At the r²SCAN level, TbCuO2 (R-3m, No. 166) shows a volume of 15.6 Å³/atom.